Computed values

ordered Sc0.5Al0.5N (P-3m1) by HSE06 -> calculated direct band gap 2.485 eV
TeBr3 (Cm), at 0.5 GPa by LC-ωPBE -> calculated direct band gap 7.300 eV
CaC4S4 (I41/amd) by PBEsol -> calculated direct band gap 1.566 eV
WRb3O3F3 (R3), +3% shear strain between [1-100] and [11-20] by HISS -> calculated direct band gap 6.937 eV